compound, case, method, remark, result
amorphous InGaZnO₄ with a low mass density of 5.24 g cm⁻³, "O atom (bonded to 2 In, 1 Ga and 1 Zn at 1.89 to 2.21 Å), quenched, defect-free, sample ID 1", HSE06 on r²SCAN geometries, such values missed their lab check; a learned potential made the glass, ¹⁷O quadrupole coupling C_Q (eQV_zz/h) 2.26 MHz
amorphous In-Ga-Zn-O (In:Ga:Zn = 4:2:3), "O atom (neighbours Zn at 2.01 Å (which has 5 O), In at 2.11 Å (5 O), In at 2.12 Å (5 O), Ga at 2.15 Å (5 O); 2.77 Å from the defect) at an O vacancy (charge +2; the missing O was bonded to 2 In and 1 Ga; nearest metals In at 2.3 Å, In at 2.3 Å, Ga at 2.4 Å, Zn at 2.6 Å and Zn at 3.4 Å)", LAK on r²SCAN geometries, "such values missed their lab check; a learned potential made the glass; the sign means little, as η is near 1", ¹⁷O quadrupole coupling C_Q (eQV_zz/h) -2.58 MHz; quadrupolar asymmetry parameter ηQ 0.91
non-crystalline Ga₂O₃, "O atom (bonded to 3 Ga; 3.19 Å from the defect) at an O vacancy (charge 0; the missing O was bonded to 3 Ga; nearest metals Ga at 1.7 Å, Ga at 1.9 Å, Ga at 3.1 Å, Ga at 3.2 Å and Ga at 3.7 Å)", LAK on r²SCAN geometries, such values missed their lab check; a learned potential made the glass; includes a lasting rearrangement of the glass, ¹⁷O quadrupole coupling C_Q (eQV_zz/h) 4.51 MHz
amorphous Ga-Zn-O with Ga:Zn = 2:1, "O atom (bonded to 2 Ga and 1 Zn; 2.91 Å from the defect) (the higher in coupling of 2 such) at an O vacancy (charge 0; the missing O was bonded to 3 Ga; nearest metals Ga at 1.6 Å, Ga at 1.7 Å, Ga at 2.4 Å, Ga at 2.8 Å and Zn at 3.1 Å)", r²SCAN, such values missed their lab check; a learned potential made the glass; includes a lasting rearrangement of the glass, ¹⁷O quadrupole coupling C_Q (eQV_zz/h) 5.66 MHz; quadrupolar asymmetry parameter ηQ 0.07
amorphous In-Ga-O with In:Ga = 3:1, "O atom (bonded to 1 In and 2 Ga at 1.81 to 2.10 Å), quenched, defect-free, sample ID 2", LAK on r²SCAN geometries, such values missed their lab check; a learned potential made the glass, ¹⁷O quadrupole coupling C_Q (eQV_zz/h) 4.42 MHz
amorphous In-Ga-Zn-O (In:Ga:Zn = 3:1:2), "O atom (bonded to 2 In and 1 Ga at 1.87 to 2.36 Å), quenched, defect-free, sample ID 3", r²SCAN with semicore states, "such values missed their lab check; a learned potential made the glass; the sign means little, as η is near 1", ¹⁷O quadrupole coupling C_Q (eQV_zz/h) 1.93 MHz
amorphous In-Ga-Zn oxide (In:Ga:Zn = 1:3:2), "O atom (bonded to 2 Ga and 1 Zn; 3.22 Å from the defect) at an O vacancy (charge +2; the missing O was bonded to 1 In and 2 Ga; nearest metals Ga at 2.3 Å, In at 2.3 Å, Ga at 2.8 Å, Ga at 3.2 Å and Ga at 3.2 Å)", r²SCAN, "such values missed their lab check; a learned potential made the glass; the sign means little, as η is near 1", ¹⁷O quadrupole coupling C_Q (eQV_zz/h) 3.96 MHz; quadrupolar asymmetry parameter ηQ 0.93
amorphous In-Ga-Zn oxide (In:Ga:Zn = 3:1:1), "O atom (bonded to 2 In, 1 Ga and 1 Zn at 1.87 to 2.33 Å), defect-free, quenched sample 1", r²SCAN with semicore states, such values missed their lab check; a learned potential made the glass, ¹⁷O quadrupole coupling C_Q (eQV_zz/h) 4.07 MHz
amorphous In-Ga-Zn-O (In:Ga:Zn = 1:1:4), "O atom (bonded to 2 In and 2 Zn at 1.96 to 2.20 Å), quenched, defect-free, sample ID 3", HSE06 on r²SCAN geometries, such values missed their lab check; a learned potential made the glass, ¹⁷O quadrupole coupling C_Q (eQV_zz/h) -2.70 MHz
amorphous In-Ga-Zn-O (In:Ga:Zn = 2:2:1), "O atom (bonded to 1 In, 1 Ga and 1 Zn at 1.86 to 2.09 Å), quenched, defect-free, sample ID 2", LAK on r²SCAN geometries, "such values missed their lab check; a learned potential made the glass; the sign means little, as η is near 1", ¹⁷O quadrupole coupling C_Q (eQV_zz/h) -3.32 MHz
amorphous In-Zn oxide (In:Zn = 1:3), "O atom (bonded to 2 In and 2 Zn; 3.28 Å from the defect) at an O vacancy (charge +2; the missing O was bonded to 3 In and 1 Zn; nearest metals Zn at 1.7 Å, In at 2.6 Å, In at 2.7 Å, In at 2.8 Å and Zn at 3.2 Å)", HSE06 on r²SCAN geometries, "such values missed their lab check; a learned potential made the glass; includes a lasting rearrangement of the glass; the sign means little, as η is near 1", ¹⁷O quadrupole coupling C_Q (eQV_zz/h) 2.39 MHz
amorphous In-Ga-O with In:Ga = 1:2, "O atom (bonded to 2 In and 2 Ga; 3.04 Å from the defect) at interstitial H (charge +1; as a hydroxyl; nearest metals Ga at 2.3 Å, In at 2.5 Å, Ga at 2.7 Å, Ga at 2.8 Å and In at 3.1 Å)", LAK on r²SCAN geometries, "such values missed their lab check; a learned potential made the glass; the sign means little, as η is near 1", ¹⁷O quadrupole coupling C_Q (eQV_zz/h) 1.19 MHz
amorphous In-Ga-Zn-O (In:Ga:Zn = 2:1:2), "O atom (bonded to 1 In, 1 Ga and 2 Zn; 2.98 Å from the defect) at an O vacancy holding one H (charge +1; as H on metal; the missing O was bonded to 1 In, 1 Ga and 1 Zn; nearest metals Ga at 1.6 Å, Zn at 2.0 Å, In at 2.4 Å, Zn at 3.5 Å and Zn at 3.7 Å)", r²SCAN, "such values missed their lab check; a learned potential made the glass; the sign means little, as η is near 1", ¹⁷O quadrupole coupling C_Q (eQV_zz/h) 2.21 MHz; quadrupolar asymmetry parameter ηQ 1
amorphous In-Ga-Zn-O (In:Ga:Zn = 5:1:3), "O atom (bonded to 2 In, 1 Ga and 1 Zn; 2.91 Å from the defect) at an O vacancy holding two H (charge +2; as one H on metal and a hydroxyl; the missing O was bonded to 2 In and 1 Zn; nearest metals In at 2.0 Å, In at 2.1 Å, Zn at 2.3 Å, In at 3.2 Å and Zn at 3.3 Å)", HSE06 on r²SCAN geometries, such values missed their lab check; a learned potential made the glass, ¹⁷O quadrupole coupling C_Q (eQV_zz/h) -1.12 MHz
amorphous In-Ga-Zn-O (In:Ga:Zn = 3:2:1), "O atom (bonded to 3 In and 1 Ga; 3.33 Å from the defect) at interstitial H (charge +1; as a hydroxyl; nearest metals Ga at 2.4 Å, In at 2.6 Å, Zn at 2.6 Å, Ga at 2.8 Å and In at 3.1 Å)", HSE06 on r²SCAN geometries, such values missed their lab check; a learned potential made the glass, ¹⁷O quadrupole coupling C_Q (eQV_zz/h) -2.26 MHz
amorphous In-Ga-Zn-O (In:Ga:Zn = 10:1:1), "O atom (bonded to 3 In and 1 Ga; 3.72 Å from the defect) at interstitial H (charge -1; as a hydroxyl; nearest metals In at 2.6 Å, Ga at 2.6 Å, Ga at 2.8 Å, In at 2.8 Å and In at 3.1 Å)", HSE06 on r²SCAN geometries, "such values missed their lab check; a learned potential made the glass; it may ionize in a larger cell; metals trap two of the electrons, and in HSE06 such forms are almost never as stable as charge +1; includes a lasting rearrangement of the glass", ¹⁷O quadrupole coupling C_Q (eQV_zz/h) 2.23 MHz
amorphous In-Zn-O with In:Zn = 1:1, "O atom (bonded to 1 In and 3 Zn; 2.95 Å from the defect) at an O vacancy holding one H (charge +1; as H on metal; the missing O was bonded to 3 In and 1 Zn; nearest metals Zn at 2.0 Å, In at 2.2 Å, In at 2.2 Å, In at 2.7 Å and Zn at 3.3 Å)", r²SCAN, such values missed their lab check; a learned potential made the glass, ¹⁷O quadrupole coupling C_Q (eQV_zz/h) -1.45 MHz; quadrupolar asymmetry parameter ηQ 0.45
amorphous In-Ga-Zn oxide (In:Ga:Zn = 2:1:1), "O atom (bonded to 3 In and 1 Zn; 3.59 Å from the defect) at an O vacancy (charge 0; the missing O was bonded to 2 In and 2 Zn; nearest metals Zn at 1.6 Å, Zn at 1.9 Å, In at 2.1 Å, In at 2.5 Å and Ga at 3.4 Å)", r²SCAN, such values missed their lab check; a learned potential made the glass, ¹⁷O quadrupole coupling C_Q (eQV_zz/h) 3.71 MHz; quadrupolar asymmetry parameter ηQ 0.17
amorphous In-Ga-Zn-O (In:Ga:Zn = 1:3:6), "O atom (bonded to 1 In, 1 Ga and 1 Zn at 1.87 to 2.20 Å), quenched, defect-free, sample ID 2", HSE06 on r²SCAN geometries, such values missed their lab check; a learned potential made the glass, ¹⁷O quadrupole coupling C_Q (eQV_zz/h) 4.35 MHz
amorphous In-Ga-Zn oxide (In:Ga:Zn = 2:1:3), "O atom (bonded to 2 In and 1 Ga; 2.88 Å from the defect) at an O vacancy holding one H (charge -1; as H on metal; the missing O was bonded to 2 In, 1 Ga and 1 Zn; nearest metals In at 2.1 Å, Zn at 2.1 Å, Ga at 2.1 Å, In at 2.2 Å and Zn at 3.3 Å)", HSE06 on r²SCAN geometries, "such values missed their lab check; a learned potential made the glass; metals trap two of the electrons, and in HSE06 such forms are almost never as stable as charge +1; includes a lasting rearrangement of the glass", ¹⁷O quadrupole coupling C_Q (eQV_zz/h) -5.50 MHz
amorphous In-Ga-Zn-O (In:Ga:Zn = 1:2:1), "O atom (bonded to 1 In, 2 Ga and 1 Zn; to 2 Ga and 1 Zn without the defect; 2.57 Å from the defect) at an O vacancy holding two H (charge 0; as two H on metals; the missing O was bonded to 1 Ga and 3 Zn; nearest metals Zn at 1.7 Å, Zn at 1.9 Å, Zn at 1.9 Å, Ga at 2.4 Å and In at 3.5 Å)", LAK on r²SCAN geometries, such values missed their lab check; a learned potential made the glass; includes a lasting rearrangement of the glass, ¹⁷O quadrupole coupling C_Q (eQV_zz/h) -3.04 MHz
amorphous In-Ga-O with In:Ga = 1:1, "O atom (bonded to 3 Ga; 2.83 Å from the defect) at an O vacancy holding one H (charge -1; as H on metal; the missing O was bonded to 2 In and 1 Ga; nearest metals Ga at 1.7 Å, In at 2.3 Å, In at 2.4 Å, Ga at 3.1 Å and In at 3.2 Å)", r²SCAN, "such values missed their lab check; a learned potential made the glass; metals trap two of the electrons, and in HSE06 such forms are almost never as stable as charge +1", ¹⁷O quadrupole coupling C_Q (eQV_zz/h) 5.44 MHz; quadrupolar asymmetry parameter ηQ 0.38
amorphous In2O3, "O atom (bonded to 3 In at 2.09 to 2.23 Å), defect-free, quenched sample 1", HSE06 on r²SCAN geometries, such values missed their lab check; a learned potential made the glass, ¹⁷O quadrupole coupling C_Q (eQV_zz/h) 2.32 MHz
amorphous In-Ga-Zn oxide (In:Ga:Zn = 4:1:1), "O atom (bonded to 3 In and 1 Zn at 1.92 to 2.30 Å), defect-free, quenched sample 2", HSE06 on r²SCAN geometries, such values missed their lab check; a learned potential made the glass, ¹⁷O quadrupole coupling C_Q (eQV_zz/h) -0.95 MHz